Calculated properties

According to transition-state theory on r2SCAN+rVV10, the reaction Si-H + H2S → Si-SH + H2 of one molecule with one Si-H bond in amorphous hydrogenated silicon carbonitride (a-SiCN:H) containing 39 at.% hydrogen (Si₃₆N₂₂C₂₈H₅₄ model) (at one 1.49 Å bond picked as typical, with the attacked Si bonded to H at 1.49, N at 1.74, N at 1.75 and C at 1.88 Å, and the leaving H to 1 Si) (remark: not checked against measurements; the glass is a bond-switching model; no tunnelling or back reaction) has a log10 of the pre-exponential factor in s⁻¹ at 25 °C, including the zero-point contribution of 14.4, a common logarithm of the rate constant in s⁻¹ at T = 400 °C, given a molecule neighboring the bond of -2.4, a log10 of the rate in s⁻¹, normalized per bond, at the equilibrium gas loading for 1 bar and 400 °C of -8.7, a log10 of the pre-exponential factor in s⁻¹ at 400 °C, including the zero-point contribution of 13.6, a common logarithm of the rate constant in s⁻¹ at T = 900 °C, given a molecule neighboring the bond of 4.3 and a log10 of the rate in s⁻¹, normalized per bond, at the equilibrium gas loading for 1 bar and 900 °C of -2.4.